Calculated properties

Task: estimate the r2SCAN+rVV10 result for a surface O atom (bonded to H and 2 Al; donating an H bond to O; 2.5 Å below the adsorbate-free surface's top heavy atom) beside intact adsorbed Al(NMe2)3 on amorphous Al2O3 with 7.2 OH per nm² (coverage 0.90 per nm²) (remark: one small patch, and a learned potential made the glass; the surface is metastable, as it has a lower form; at best metastable, as a reacted form is lower; a bond of the surface opens).
Answer: d_O-H 1.02 Å, shortest O–Al bond length 1.80 Å, O-Al bond length (max) 1.81 Å and H-to-acceptor separation in the H bond donated to oxygen 1.57 Å

Task: estimate the RPBE result for Pt_3/NH-TiN(111) (full NH layer on the next N sites) (before reaction with the surface) (remark: the same calculation in r2SCAN+rVV10 missed its lab check; rests on an intact structure that is metastable against reacting with the surface; an idealized termination).
Answer: energy of the heaped or upright form less the flat-lying form -0.69 eV